Calculated properties

Co<sub>6</sub>NbTi in Fm-3m, vanadium substituting for Ti, 1-in-4 replacement; HSE06 (remark: doubtful: it includes the strain energy of another functional's geometry); substitution energy E<sub>sub</sub> 0.69 eV